With DD-PBE0 on HSE06 geometries, we obtain for La on Zr's site next to Nb on Zr's site in monoclinic ZrO2 (space group P21/c) (charge +1, spin 1/2, about C1 symmetry, nucleus: Zr with 7 O at 2.03 to 2.26 Å, 2.26 Å from the atom with the most spin) (remark: a lower, rearranged state exists; the isotropic part is numerically unsure by about 3 MHz; the isotropic part lacks core polarization) an isotropic component of the ⁹¹Zr hyperfine tensor of 4.50 MHz.

Calculations on Ga on Hf's site next to Y on Zr's site in HfZrO4 (space group Pc) (polar orthorhombic phase, Hf and Zr in alternate (001) planes, charge -1, spin 1/2, about C1 symmetry, nucleus: Zr with 7 O at 2.00 to 2.30 Å, 3.15 Å from the atom with the most spin) with DD-PBE0 on HSE06 geometries (remark: this charge is never the stable one; the isotropic part is numerically unsure by about 3 MHz; the isotropic part lacks core polarization) yield an isotropic component of the ⁹¹Zr hyperfine tensor of 2.02 MHz.

Calculations on substitutional P on the Si site next to a Si vacancy in zircon-type ZrSiO4 (charge 0, spin 1/2, about Cs symmetry, nucleus: Zr with 8 O at 2.11 to 2.26 Å, 2.15 Å from the atom with the most spin) with DD-PBE0 on HSE06 geometries (remark: the isotropic part is numerically unsure by about 3 MHz; the isotropic part lacks core polarization) yield an isotropic component of the ⁹¹Zr hyperfine tensor of 5.10 MHz.